First-principles data

HSE predicts that a boron substitutional on zinc in ZnGeO₃ (#62) (1 in every 8 substituted) (remark: doubtful: it includes the strain energy of another functional's geometry) has a substitution energy of 1.3 eV.
GGA-PBEsol gives Ru substituting for W in WAl5 (P6322) (1 in 6) a substitution energy of -0.7 eV.
PET-OMAD-S (machine-learned potential) gives a Mg_Ag center (site 1 of 2) in silver indium antimonide (Ag6InSb) (P-6m2, hexagonal) (1/18 substitution) a substitution energy of -0.6 eV.
PET-OMat-S (machine-learned potential) predicts that a P_In center in chalcopyrite silver indium selenide (1/10 substitution) has a substitution energy of 2.4 eV.
HSE gives a Ni_Al center (13-fold site) in Ti6Ir7Al16 intermetallic (Fm-3m, cubic) (1/16 substitution) a substitution energy of 1.6 eV.
rVV10 predicts that a Te_S center (site 1 of 2) in 4Hb-tantalum disulfide (1/24 substitution) has a substitution energy of 1.5 eV.
HSE gives a Sc_Ti center (site 1 of 2) in tantalum titanium carbide (TaTi3C4) (Cmmm, orthorhombic) (1/12 substitution) (remark: doubtful: it includes the strain energy of another functional's geometry) a substitution energy of 0.8 eV.
WC predicts that an Y_Ca center in ilmenite-type calcium stannate (1/8 substitution) (remark: doubtful: it includes the strain energy of another functional's geometry) has a substitution energy of -0.4 eV.
r2SCAN+D3(BJ) predicts that a Ti_Si center in magnesium metasilicate ilmenite (1/14 substitution) has a substitution energy of -0.7 eV.
DFT-LDA gives a Hg_Bi center in GeBi2Te4 (R-3m, rhombohedral) (1/8 substitution) (remark: doubtful: it includes the strain energy of another functional's geometry) a substitution energy of 0.8 eV.
SevenNet-l3i5 (machine-learned potential) gives V substituting for Ta (12-fold site) in Ta3B2 (P4/mbm) (1 in 18) a substitution energy of -0.2 eV.
r²SCAN gives a Ba_La center in magnesium lanthanum silicide (MgLa2Si2) (P4/mbm, tetragonal) (1/12 substitution) (remark: doubtful: it includes the strain energy of another functional's geometry) a substitution energy of 1.3 eV.
MACE-MPA-0 (machine-learned potential) predicts that a Pt_Sn center in cassiterite (tin dioxide) (1/8 substitution) has a substitution energy of 3.9 eV.
HSE gives Zr substituting for Te in TeO3 (R-3c) (1 in 8) (remark: doubtful: it includes the strain energy of another functional's geometry) a substitution energy of -2.7 eV.
SevenNet-l3i5+D3(BJ) (machine-learned potential) predicts that an Al_Pt center (next to 6 S) in Pt2Sn2S5Se3 (P3m1, trigonal) (1/6 substitution) has a substitution energy of -1.4 eV.
PET-OMAD-S (machine-learned potential) predicts that Te substituting for Se (site 3 of 3) in Nb2W2S5Se3 (P1) (1 in 6) (remark: doubtful: it includes the strain energy of another functional's geometry) has a substitution energy of 0.8 eV.
DFT-LDA predicts that a N_O center in YLaSbO2 (I4mm, tetragonal) (1/10 substitution) (remark: doubtful: it includes the strain energy of another functional's geometry) has a substitution energy of 4.5 eV.
r2SCAN-L gives V substituting for Ge in CaGeO3 perovskite (Pnma) (1 in 8) (remark: doubtful: it includes the strain energy of another functional's geometry) a substitution energy of -2.8 eV.
r²SCAN predicts that Sc substituting for Lu in LuPdSn (P31m) (1 in 9) has a substitution energy of 0.2 eV.
PET-MAD-S 1.6 (machine-learned potential) gives a Hf_Sr center in strontium ruthenium rhodium phosphide (SrRuRhP2) (I-4m2, tetragonal) (1/5 substitution) (remark: doubtful: the cell's symmetry or starting geometry may have kept it from a lower structure) a substitution energy of 3.3 eV.
OFR2 predicts that an In_Ge center (site 2 of 3) in Ge5Te6 (C2/m, monoclinic) (1/15 substitution) (remark: doubtful: it includes the strain energy of another functional's geometry) has a substitution energy of -0.7 eV.
GAM gives a Se_O center (site 1 of 3) in high-pressure uranium trioxide (1/24 substitution) (remark: doubtful: it includes the strain energy of another functional's geometry) a substitution energy of 3.9 eV.
DFT-LDA predicts that a Ga_Sn center in cadmium metastannate (Pnma, orthorhombic) (1/8 substitution) (remark: doubtful: it includes the strain energy of another functional's geometry) has a substitution energy of 1.4 eV.
r²SCAN gives In substituting for Ge in Ge2SiN4 (I41/amd) (1 in 8) a substitution energy of 2.9 eV.
PET-MAD-S 1.6 (machine-learned potential) predicts that Rb substituting for Cs in Cs2InF5 (P4/mmm) (1 in 8) has a substitution energy of 0.2 eV.
HSE predicts that an In_Sn center in nickel tin arsenide (Ni2SnAs) (Pmmn, orthorhombic) (1/8 substitution) has a substitution energy of 0.1 eV.
AM05 predicts that Cl substituting for Se in a sheet of PtSSe (1 in 12) (remark: doubtful: it includes the strain energy of another functional's geometry) has a substitution energy of 0.7 eV.
r²SCAN predicts that an O_N center (site 5 of 5) in Zr2Hf6CN7 (Pmmm, orthorhombic) (1/14 substitution) has a substitution energy of -1.0 eV.
MACE-MPA-0+D3(BJ) (machine-learned potential) predicts that Re substituting for Sn in chalcopyrite ZnSnAs2 (1 in 8) has a substitution energy of 2.0 eV.
SevenNet-0 (machine-learned potential) gives Rh substituting for Co in CaCo2SiP (I4mm) (1 in 10) a substitution energy of -0.5 eV.
HSE predicts that Pd substituting for Co in Mn2CoB2 (Cmmm) (1 in 6) has a substitution energy of -0.3 eV.
WC gives a Ti_In center (site 1 of 2) in indium antimonide-IV (Cmcm, orthorhombic) (1/12 substitution) (remark: doubtful: it includes the strain energy of another functional's geometry) a substitution energy of 0.3 eV.